methylated a-SiO₂ slab modeling SiOCH, bearing 2.8 Si-CH₃ groups and 1.4 OH groups per nm², reaction OH* + APTES → C9H22NO3Si* + H2O (APTES = (3-aminopropyl)triethoxysilane), 1.45 nm² periodic slab model | r²SCAN+rVV10 (remark: one patch of a glass that a learned potential made; the slab may have a lower form) | Bader charge of the reacting Si atom at the transition state: 3.33 e | Bader charge of the reacting O atom at the transition state: -1.30 e | Bader charge of the reacting N atom at the transition state: -1.44 e | Bader charge of the reacting H atom at the transition state: 0.56 e